First-principles data

Within SevenNet-0 (machine-learned potential), the (100) surface of Ti-Pd-Al compound Ti$_{3}$PdAl$_{2}$ (Cmmm, No. 65) (t$_{film}$ = 7.6 Å) is found to have a surface formation energy of 1.71 J m⁻².
Neutral Va$_{Sr}$ in Sr-Rh-Cu compound Sr$_{3}$Rh$_{2}$Cu (R$\bar{3}$c, No. 167) (pure-element reservoirs, 24-atom supercell) was studied in PBEsol, where its ΔE$_{f}$ equals 2.35 eV.
An atomically thin sheet of CoSeBr (Pmmn, No. 59) (1 monolayer) was studied in HISS (remark: doubtful: this k-mesh is coarse for a metal), where its vacuum work function equals 6.84 eV.
Within r2SCAN+D3(BJ), Ca$_{2}$Ti$_{3}$O$_{8}$ (calcium titanium oxide) (C2/m, No. 12) is found to have a calculated E$_{g}$^dir of 3.438 eV.
The (101) surface of Nb$_{4}$CoAs (niobium cobalt arsenide) (P4/mcc, No. 124) (t$_{film}$ = 5.9 Å) was studied in PBEsol, where its vacuum work function equals 4.04 eV.
The (11$\bar{2}$0) surface of YPtP (yttrium platinum phosphide) (P$\bar{6}$m2, No. 187) (t$_{film}$ = 6.1 Å) was studied in LDA, where its vacuum work function equals 4.32 eV.
Sn$_{In}$ in Hf-Nb-In compound Hf$_{5}$NbIn$_{2}$ (C2/m, No. 12) (sublattice concentration 1/8) was studied in r2SCAN, where its D(E) averaged from about 0.4 eV below to about 0.4 eV above E$_{F}$ equals 0.799 states/eV per atom.
Within TASK, the (111) surface of BaBi3 (Pm-3m) (5.8 Å film) is found to have a vacuum work function of 2.65 eV.
A neutral N vacancy (site 1 of 3) in Zr7C2N5 (P-1) (28-atom cell) was studied in PBEsol, where its D(E) averaged from about 0.4 eV below to about 0.4 eV above E$_{F}$ equals 0.293 states/eV per atom.
Within PET-OMAD-S (machine-learned potential), neutral Y$_{Bi}$ in YGeBi (Cmcm, No. 63) (pure-element reservoirs, 30-atom supercell) is found to have a ΔE$_{f}$ of 0.04 eV.
Neutral Sn$_{Si}$ (site 11 of 12) in Sn$_{3}$GeSi$_{12}$ (Cm, No. 8) (pure-element reservoirs, 32-atom supercell) was studied in r2SCAN, where its ΔE$_{f}$ equals 0.10 eV.
Within HSE06+BSE, the (010) surface of BiSO$_{3}$F (P2$_{1}$/m, No. 11) (t$_{film}$ = 3.5 Å) is found to have a binding energy of the lowest Q = 0 exciton of 2.898 eV and a spectral position of the lowest-energy bright exciton of 1.899 eV.